Computed values

r2SCAN gives Ti2Nb2Mo3 [C2/m] an EFG tensor eigenvalue Vzz for Ti of -1.22 ×10²¹ V/m², a η of the EFG at Ti of 0.17, a Ti quadrupolar coupling constant CQ (absolute value) of 7.29 MHz, a highest Ti NQR frequency of 1.56 MHz, an EFG tensor eigenvalue Vzz for Nb of -1.50 ×10²¹ V/m² and a η of the EFG at Nb of 0.39.
r2SCAN predicts that HgS2O7 [P2_1/c] has an energy above the convex hull of 0.0 meV/atom, a cohesive energy per atom of 3.78 eV per atom, a crystallographic density Dx of 4.44 g cm⁻³ and a formation enthalpy with spin-orbit coupling of -1.148 eV per atom.
r2SCAN+rVV10 predicts that C10H18Cl4CuN4 [P-1] has a V/N of 10.6 Å^3/atom.
r2SCAN+U predicts that Mn3Cr3Nb2O16 [P1] has a V/N of 11.1 Å^3/atom.
r2SCAN+U gives PbFe2F8 [I-42m] an energy separation to the next valence band of the same spin of 1.09 eV.
r2SCAN+U predicts that Mn2ZrNbO8 [Cmmm] has a net magnetization of 0.00 μ_B/atom.
r2SCAN+rVV10 predicts that tetragonal copper iodide has a me* of 0.24 m₀. Experiment gives CuI (F-43m) an electron mass of 0.3 m_e (from emission band temperature shift, exciton-electron collision emission).
r2SCAN predicts that tricopper silicide [P6_3/mmc] has an ε2^inter(0.5 eV) of 18, an ε2^inter(0.75 eV) of 7.2, an ε2^inter(1 eV) of 10, an ε2^inter(1.25 eV) of 8.2, an ε2^inter(1.5 eV) of 8.2 and an ε2^inter(2 eV) of 7.3.